Calculated properties

r2SCAN+rVV10 predicts that Cl6 Ge1 La1 Tl1 (space group P3) has a minimum optical phonon frequency at q = 0 of 21 cm⁻¹, a maximum phonon frequency ω<sub>max</sub> at Γ (with NAC) of 301 cm⁻¹ and a mean infrared-active phonon frequency of 48 cm⁻¹.

r2SCAN+rVV10 gives Al2 As4 Mg1 Si1 (space group I-4) a minimum optical phonon frequency at q = 0 of 92 cm⁻¹ and a maximum phonon frequency ω<sub>max</sub> at Γ (with NAC) of 416 cm⁻¹.

r2SCAN+rVV10 predicts that F6 Na1 Rb1 Sn1 (space group Pbcn) has a minimum optical phonon frequency at q = 0 of 29 cm⁻¹ and a maximum phonon frequency ω<sub>max</sub> at Γ (with NAC) of 613 cm⁻¹.

r2SCAN+rVV10 gives Al1 B1 Cs2 S4 (space group Fddd) a minimum optical phonon frequency at q = 0 of 9 cm⁻¹ and a maximum phonon frequency ω<sub>max</sub> at Γ (with NAC) of 628 cm⁻¹.

r2SCAN+rVV10 predicts that C2 Hf1 N4 (space group C2/c) has a minimum optical phonon frequency at q = 0 of 99 cm⁻¹ and a maximum phonon frequency ω<sub>max</sub> at Γ (with NAC) of 2300 cm⁻¹.

r2SCAN+rVV10 predicts that KLi2F3 (space group I4/mmm) has a minimum optical phonon frequency at q = 0 of 111 cm⁻¹ and a maximum phonon frequency ω<sub>max</sub> at Γ (with NAC) of 645 cm⁻¹.

r2SCAN+D4 predicts that Bi1 Cl2 O2 Y1 (space group P4/nmm) has a minimum optical phonon frequency at q = 0 of 29 cm⁻¹, a maximum phonon frequency ω<sub>max</sub> at Γ (with NAC) of 563 cm⁻¹ and a lowest principal value of static ε<sub>r</sub> of 10.74.

r2SCAN+rVV10 predicts that Br5 Cl3 Ta1 Tl1 (space group P-1) has a minimum optical phonon frequency at q = 0 of 15 cm⁻¹ and a maximum phonon frequency ω<sub>max</sub> at Γ (with NAC) of 366 cm⁻¹.

r2SCAN+rVV10 predicts that orthorhombic CdP<sub>2</sub> has a minimum optical phonon frequency at q = 0 of 56 cm⁻¹ and a maximum phonon frequency ω<sub>max</sub> at Γ (with NAC) of 468 cm⁻¹.

DFT (PBEsol) gives Co2 H6 Y1 (space group Fm-3m) a minimum optical phonon frequency at q = 0 of 187 cm⁻¹, a highest zone-centre vibrational wavenumber excluding the longitudinal-optical (LO) shift of 1700 cm⁻¹ and an in-phase vibration frequency of H and its periodic replicas of 1138 cm⁻¹.

r2SCAN meta-GGA predicts that B20 PtGa has a minimum optical phonon frequency at q = 0 of 68 cm⁻¹ and a highest zone-centre vibrational wavenumber excluding the longitudinal-optical (LO) shift of 223 cm⁻¹.

r2SCAN+D4 gives Ho1 I1 O1 (space group P4/nmm) a minimum optical phonon frequency at q = 0 of 53 cm⁻¹, a maximum phonon frequency ω<sub>max</sub> at Γ (with NAC) of 568 cm⁻¹ and a lowest principal value of static ε<sub>r</sub> of 5.54.

r2SCAN+rVV10 predicts that As1 Hg1 K1 (space group Cmcm) has a minimum optical phonon frequency at q = 0 of 27 cm⁻¹ and a maximum phonon frequency ω<sub>max</sub> at Γ (with NAC) of 245 cm⁻¹.

r2SCAN+rVV10 gives Ca1 Li1 P1 (space group Pnma) a minimum optical phonon frequency at q = 0 of 119 cm⁻¹ and a maximum phonon frequency ω<sub>max</sub> at Γ (with NAC) of 439 cm⁻¹.

r2SCAN+rVV10 gives Pb2HgO2Br2 (space group C2/m) a minimum optical phonon frequency at q = 0 of 52 cm⁻¹, a maximum phonon frequency ω<sub>max</sub> at Γ (with NAC) of 580 cm⁻¹ and a lowest principal value of static ε<sub>r</sub> of 15.54.

r2SCAN+rVV10 predicts that SnICl (space group Pnma) has a minimum optical phonon frequency at q = 0 of 21 cm⁻¹ and a maximum phonon frequency ω<sub>max</sub> at Γ (with NAC) of 248 cm⁻¹.

r2SCAN+rVV10 gives Hg1 Si1 Te4 Tl2 (space group I-42m) a minimum optical phonon frequency at q = 0 of 21 cm⁻¹ and a maximum phonon frequency ω<sub>max</sub> at Γ (with NAC) of 345 cm⁻¹.

r2SCAN+rVV10 gives Ga1 Sb1 Te1 Zn1 (space group R3m) a minimum optical phonon frequency at q = 0 of 43 cm⁻¹ and a maximum phonon frequency ω<sub>max</sub> of 236 cm⁻¹.

r2SCAN+rVV10 predicts that Ca2 Mg1 P2 (space group Pnma) has a minimum optical phonon frequency at q = 0 of 62 cm⁻¹ and a maximum phonon frequency ω<sub>max</sub> at Γ (with NAC) of 411 cm⁻¹.

r2SCAN+rVV10 gives Pd1 Se2 Te3 (space group P-3m1) a minimum optical phonon frequency at q = 0 of -16 cm⁻¹ and a highest zone-centre vibrational wavenumber excluding the longitudinal-optical (LO) shift of 199 cm⁻¹.

r2SCAN+rVV10 predicts that As1 F6 Na1 (space group R-3) has a minimum optical phonon frequency at q = 0 of 101 cm⁻¹ and a maximum phonon frequency ω<sub>max</sub> at Γ (with NAC) of 751 cm⁻¹.

r2SCAN+rVV10 predicts that SrIBr (space group Pnma) has a minimum optical phonon frequency at q = 0 of 55 cm⁻¹, a maximum phonon frequency ω<sub>max</sub> at Γ (with NAC) of 170 cm⁻¹ and a mean infrared-active phonon frequency of 93 cm⁻¹.

r2SCAN+rVV10 predicts that Na2 O3 Sn1 (space group C2/m) has a minimum optical phonon frequency at q = 0 of 126 cm⁻¹ and a maximum phonon frequency ω<sub>max</sub> at Γ (with NAC) of 611 cm⁻¹.

r2SCAN+rVV10 predicts that Br1 F1 Pd1 (space group P2/c) has a minimum optical phonon frequency at q = 0 of 61 cm⁻¹ and a maximum phonon frequency ω<sub>max</sub> at Γ (with NAC) of 569 cm⁻¹.

r2SCAN+D4 predicts that ZnGeCl4 (space group P21/c) has a minimum optical phonon frequency at q = 0 of 26 cm⁻¹, a maximum phonon frequency ω<sub>max</sub> at Γ (with NAC) of 330 cm⁻¹ and a lowest principal value of static ε<sub>r</sub> of 7.33.

r2SCAN+rVV10 gives Cu1 Li1 S4 Sb2 (space group P2<sub>1</sub>/m) a minimum optical phonon frequency at q = 0 of 26 cm⁻¹, a maximum phonon frequency ω<sub>max</sub> at Γ (with NAC) of 426 cm⁻¹, a lowest polar transverse optical phonon frequency ω<sub>TO</sub> of 26 cm⁻¹ and a static birefringence Δn(0) of 2.82.

r2SCAN+rVV10 predicts that Br1 I1 Sn1 (space group Pnma) has a minimum optical phonon frequency at q = 0 of 27 cm⁻¹ and a maximum phonon frequency ω<sub>max</sub> at Γ (with NAC) of 179 cm⁻¹.

r2SCAN+rVV10 gives Ag1 Cu1 Lu2 Te4 (space group P-4) a minimum optical phonon frequency at q = 0 of 39 cm⁻¹ and a maximum phonon frequency ω<sub>max</sub> of 175 cm⁻¹.

r2SCAN+rVV10 gives F6 Na2 Sn1 (space group P4<sub>2</sub>/mnm) a minimum optical phonon frequency at q = 0 of 10 cm⁻¹ and a maximum phonon frequency ω<sub>max</sub> at Γ (with NAC) of 610 cm⁻¹.

r2SCAN+rVV10 gives RuOsGe3 (space group P-4c2) a minimum optical phonon frequency at q = 0 of -18 cm⁻¹ and a maximum phonon frequency ω<sub>max</sub> at Γ (with NAC) of 354 cm⁻¹.

r2SCAN+rVV10 gives Br6 Te1 Tl2 (space group Fm-3m) a minimum optical phonon frequency at q = 0 of -35 cm⁻¹ and a maximum phonon frequency ω<sub>max</sub> at Γ (with NAC) of 226 cm⁻¹.

DFT (PBEsol) gives B4 Mo1 Ti1 (space group Immm) a minimum optical phonon frequency at q = 0 of 223 cm⁻¹, a highest zone-centre vibrational wavenumber excluding the longitudinal-optical (LO) shift of 888 cm⁻¹ and a r.m.s. frequency √⟨ω²⟩ of the vibrational modes of 553 cm⁻¹.